Q: What does HSE06 ΔSCF on r2SCAN+rVV10 geometries give for a C atom (in C4H12NSi; bonded to N and 3 C) of the adsorbed product of the step O-H* + SiH2(NHtBu)2 → O-SiH2(NHtBu)* + tBuNH2 on α-cristobalite SiO2(101) with 4.9 Q³ silanols/nm² (coverage 0.61 per nm²) (remark: its lab check passed, but had no case like this; the product may have lower forms)?
A: The C 1s BE (vs. E_vac of the adsorbate-free surface, one-point calibration to experiment) is 291.75 eV.

Task: estimate the optB88-vdW//rev-vdW-DF2 result for the surface ring cyclo[C(CH2CH3)(SiI3)CHCHCHCH] on Si-terminated IrSi(011) (in the setting with b < a < c) (remark: the same calculation in rev-vdW-DF2 missed its lab check).
Answer: E_ads (negative if bound) -1.87 eV and formation energy with CH4(g), SiH4(g), HI(g) and H2(g) as reference species 3.02 eV

Task: estimate the DD-PBE0 on HSE06 geometries result for the O_N defect in c-BN (charge 0, spin 1/2, about Td symmetry, nucleus: B with 3 N at 1.53 Å and 1 O at 1.65 Å, with the most spin, mean of 4 alike) (remark: this charge is never the stable one; may not be the lowest state of this charge; not fully relaxed; the cell is far too small for this state).
Answer: ¹¹B isotropic HFCC 3.66 MHz, b(¹¹B) (A∥ = a + 2b) 2.80 MHz, C_Q(¹¹B) 2.14 MHz and Voronoi spin population of the atom 0.036 electrons

Task: estimate the PBEsol on r2SCAN+rVV10 geometries result for Nb_Ti substitutional defect at the 180° DW on (100) in tetragonal PbTiO3 (with a and b clamped to SrTiO3, charge +1, defect at (0.5, 0.5, 0.5) of the non-polar parent's cell, one defect per 65 Å² of wall, wall moving held flat) (remark: not checked against measurements).
Answer: activation energy for motion of an equal area of pristine domain wall 0.317 eV

Task: estimate the HSE06 result for the In_Si-Zn_Si complex in Si (charge 0, spin 1/2, about Cs symmetry, nucleus: Si with 4 Si at 2.35 to 2.36 Å, 3.79 Å from the atom with the most spin, mean of 2 alike) (remark: the cell is far too small for this state; the isotropic part lacks core polarization).
Answer: ²⁹Si Fermi contact term -4.40 MHz and ²⁹Si anisotropic hyperfine parameter b (with A∥ = a + 2b) -3.27 MHz

Q: What does r2SCAN give for interstitially dissolved C at the 61.9° Σ17 asymmetric boundary between (1 -5 5) and (-7 -1 1) grain faces in bcc Mo (site ranked 20 of 64 from the most stable by a learned potential, 0.71 solute atoms per nm²)?
A: The nearest-neighbour C–Mo spacing (minimum) is 2.05 Å, the Bader charge q_B of the C impurity is -1.44 e and the V_Vor of solute C is 11.5 Å³.

Q: What does PBEsol give for tetragonal (P42/nmc) ZrO2 with Ba on 6.25% of the cation sites and Mo on 6.25% of the cation sites (stress-free, one quasi-random Zr28Ba2Mo2O64 cell) (remark: not checked against measurements; the tetragonal cell is distorted, and is tetragonal only on average)?
A: The minimum pseudocubic lattice parameter is 5.127 Å, the intermediate-length cell edge in the pseudocubic setting is 5.159 Å and the longest pseudocubic lattice constant is 5.227 Å.

Q: What does ωB97M-V/C-PCM//B3LYP-D4 give for the aqueous cleavage of the Si-O bond of Si(OSiH3)2(OH)-OSiH3 (a cluster model of SiO2) by water (helped by acetic acid) (3 further explicit waters, etchant at 1 mol/L, associative path) (remark: this method missed its lab check)?
A: The ΔG of the reactant complex vs. separated reactants (25 °C) is 21.9 kJ mol⁻¹, the free energy of the Si–O bond-forming transition state TS1 relative to the isolated reactants at 25 °C is 62.9 kJ mol⁻¹, the Gibbs free energy change for forming the intermediate adduct from the separated reactants at 25 °C is 57.0 kJ mol⁻¹, the Gibbs free energy of TS2 (Si–O bond cleavage with 2 H transfers) relative to the separated reactants at 25 °C is 90.3 kJ mol⁻¹ and the relative Gibbs energy of the post-reaction complex (25 °C, separated reactants as zero) is 36.7 kJ mol⁻¹.

Q: What does LAK on r2SCAN geometries give for an O atom (bonded to 2 In and 1 Ga; 3.78 Å from the defect) at interstitial H (charge -1; as H on metal; nearest metals Ga at 1.6 Å, In at 2.7 Å, Ga at 2.7 Å, Ga at 2.9 Å and Zn at 2.9 Å) in low-density a-InGaZnO4 model with ρ = 5.24 g·cm⁻³ (remark: such values missed their lab check; a learned potential made the glass; usually not the lowest form at this charge)?
A: The electric quadrupole coupling constant C_Q of the O-17 nucleus is 3.04 MHz.

Task: estimate the transition-state theory on rev-vdW-DF2//r2SCAN+rVV10 result for the reaction RuO4 → RuO2* + O* + O* (in which further bonds part too) on clean TiN(100) (1.16 nm² cell, gas at 10 Pa) (remark: this method missed its lab check on sticking probabilities; a higher saddle may lie on the way; a structure isn't fully relaxed; other bonds change too; the adsorbed molecule has a nearly broken bond; the product can fall back, so it assumes a further step that takes 1 s).
Answer: log10 of the net rate per site in s⁻¹ at 150 °C, ignoring competing reactions -9.6, log10 of the net rate per site in s⁻¹ at 250 °C, ignoring competing reactions -7.7, log10 of the net rate per site in s⁻¹ at 350 °C, ignoring competing reactions -6.3 and log10 of the net rate per site in s⁻¹ at 450 °C, ignoring competing reactions -5.4

Task: estimate the r2SCAN+rVV10 result for a neutral Sb atom on Si's site in clean Si(001)-2×1 terminated by a monolayer of Sb (2.36 nm² cell) (remark: includes a rearrangement of the surface).
Answer: mean length of the Sb atom's bonds to the host (in the third atomic layer (under a dimer row)) 2.54 Å

Task: estimate the ωB97M-V//r2SCAN+rVV10 result for a full inhibitor layer of butyl(dimethylamino)dimethylsilane (bound by SiMe2(nBu)(NMe2) + H* → SiC6H15* + C2H7N) on OH-terminated amorphous HfO2 (6.7 OH nm⁻²) (1.19 nm² cell, 2.5 molecules per nm²) (remark: r2SCAN+rVV10 missed its lab check on layers' densities and losses; one patch of a glass that a learned potential made).
Answer: mean reaction energy per molecule -1.27 eV and reaction energy for refilling the vacancy left by the most weakly bound molecule -1.07 eV

Task: estimate the r2SCAN+rVV10 result for antipolar orthorhombic (Pbca) HfO2 doped with 3.12 cat.% Ba, charge-compensated by oxygen vacancies on 1.56% of the O sites (clamped to the polar phase's (111) plane at +2% biaxial strain, in its own lowest orientation, one quasi-random Hf31BaO63 cell).
Answer: volume per cation 34.20 Å³ and average biaxial film stress σ_f (compressive negative) 7.8 GPa

Q: What does B2GP-PLYP-D3(BJ)//ωB97X-D3(BJ) give for the gas-phase dissociative ionization e⁻ + BH2(vinyl) → BH(vinyl) + H⁺ + 2 e⁻ (remark: not checked against measurements)?
A: The 0 K thermochemical limit for the reaction is 17.94 eV.

Task: estimate the r2SCAN molecular dynamics result for the silicon recoil atom in SiGe (space group F-43m) (bonded to 4 Ge, 144-atom cell at 0 K, kicked along [0.27 -0.77 1], 48° from pointing at a bonded neighbour, on a line that passes 1.0 Å from the Si atom 3.8 Å ahead) (remark: not checked against measurements; from the kinematics of one head-on collision with a free atom).
Answer: lowest H ion impact energy that can deliver the threshold recoil for any residual damage 85.2 eV, lowest He ion impact energy that can deliver the threshold recoil for any residual damage 26.1 eV, lowest B ion impact energy that can deliver the threshold recoil for any residual damage 14.2 eV, lowest F ion impact energy that can deliver the threshold recoil for any residual damage 11.8 eV, lowest Ar ion impact energy that can deliver the threshold recoil for any residual damage 11.8 eV and lowest As ion impact energy that can deliver the threshold recoil for any residual damage 14.4 eV

Q: What does r2SCAN give for wurtzite AlN alloyed with B at 4.17% of the cation sites ((0001) film at -3% biaxial strain, one quasi-random Al46B2N48 cell) (remark: not checked against measurements)?
A: The ε_11^S (static, ⊥ c) is 7.51 and the c-axis static dielectric constant, strain-clamped is 8.93.

Q: What does r2SCAN+rVV10//rev-vdW-DF2 give for the reaction Ru(dmbd)(CO)3(g) + 5/4 CH3CH2OH(g) → Ru(s) + 5/4 dmbd(g) + 5/4 CH3CHO(g) + 3/2 CO2(g) (dmbd: 2,3-dimethylbutadiene) (remark: this method missed its lab check, putting depositions too far uphill)?
A: The ΔE_elec of reaction is 0.27 eV, the thermodynamic driving force as ΔG of reaction at 200 °C, each gas at 1 bar is -0.96 eV, the thermodynamic driving force as ΔG of reaction at 300 °C, each gas at 1 bar is -1.19 eV and the thermodynamic driving force as ΔG of reaction at 400 °C, each gas at 1 bar is -1.42 eV.

Q: What does PBEsol give for migration of the Cu_Co–V_Co pair in fluorite-type CoSi2 (path: the lowest for long-range travel) (remark: a rival form or path lies close; not checked against measurements)?
A: The lowest principal value of the migration dipole tensor, P_saddle − ⟨P_ground⟩ with the ground state averaged over its orientations (positive when it dilates the lattice) is 2.1 eV, the middle eigenvalue of ΔP = P_saddle − ⟨P_ground state⟩, with ⟨ ⟩ the average over orientations (positive for lattice expansion) is 5.9 eV and the highest principal value of the activation elastic dipole tensor (saddle point minus orientation-averaged ground state, positive for expansion) is 6.9 eV.

Q: What does transition-state theory on rev-vdW-DF2 on r2SCAN+rVV10 geometries give for one Ar atom on free-standing monolayer 1H-WS2 with two S vacancies, one in each face and as close as they can be (remark: not checked against measurements; bonds of the sheet break open; new bonds form within the sheet; an electronic state is unsure; rough, by a factor of ten or more; no tunnelling)?
A: The per-pore rate of crossing the membrane barrier as log₁₀(r/s⁻¹), from the free gas at 25 °C and 1 bar is -124.3 and the per-pore rate of crossing the membrane barrier as log₁₀(r/s⁻¹), from the free gas at 400 °C and 1 bar is -51.8.

Q: What does DD-r2SCAN give for the Au_i defect in beta-Si3N4 (net spin 0 μB at charge +1 and 1 μB at charge 0)?
A: The E(0/1+) - E_VBM is 3.87 eV and the E_CBM - E(0/1+) is 3.08 eV.

Q: What does RPBE//rev-vdW-DF2 give for Co(cyclo[CCHCHCHCH]) adsorbed on Co/Si-terminated CoSi(100) precovered with 13.7 Si per nm² (1.17 nm² cell) (remark: the same calculation in rev-vdW-DF2 missed its lab check on clean surfaces; the surface itself rearranges)?
A: The E_form (ref. Co(s), CH4(g), H2(g)) is 6.07 eV and the change in adsorbate binding energy from the clean surface (positive = weakened, negative = strengthened) is -0.52 eV.

Task: estimate the PBE0-D3(BJ)//ωB97X-D3(BJ) result for the reactant complex of the gas-phase protolysis CuCl + HN(CH3)2 → Cu(N(CH3)2) + HCl (singlet) (remark: not checked against measurements).
Answer: enthalpy relative to the separated reactants at 298 K -171.2 kJ mol⁻¹

Q: What does r2SCAN give for a Ga atom (bonded to 5 O; 3.50 Å from the defect) at an O vacancy (charge 0; the missing O was bonded to 2 In and 2 Ga; nearest metals In at 1.9 Å, Ga at 2.2 Å, In at 2.3 Å, Ga at 2.4 Å and In at 2.9 Å) in amorphous 3:2:1 indium-gallium-zinc oxide (remark: such values missed their lab check; a learned potential made the glass)?
A: The C_Q(⁷¹Ga) is 16.7 MHz and the η_Q is 0.77.

Q: What does transition-state theory on rev-vdW-DF2//r2SCAN+rVV10 give for the etch step *AlCl2 + *Cl → AlCl3(g) (the Al is an adatom, and takes Cl from the terrace) on RuAl(110) with 1.0 Cl per nm² on its terrace (1.00 nm² cell) (remark: not checked against measurements; its electronic state is in doubt; r2SCAN+rVV10's magnetism here may be an artefact; the products lie above the transition state)?
A: The base-10 logarithm of the rate constant over the barrier, in s⁻¹, at 25 °C is 8.5, the base-10 logarithm of the rate constant over the barrier, in s⁻¹, at 250 °C is 10.3 and the base-10 logarithm of the rate constant over the barrier, in s⁻¹, at 600 °C is 11.3.